LDA gives Al<sub>3</sub>N<sub>2</sub>As (I-4m2, tetragonal) (remark: without LO-TO splitting) a top zone-centre optical mode of 629 cm^-1.